{"formula": "Zn4Cd8Se5S3Te4", "sg": "P1", "case": "point defect Au_Cd (site 5 of 8), 6.25% Au", "xc": "PBEsol", "unit-cell parameter a [Å]": 8.068, "b [Å]": 8.374, "unit-cell parameter c [Å]": 11.03, "average bond length at the dopant site (4 nearest neighbors) [Å]": 2.685, "volume change per atom [%]": -0.971}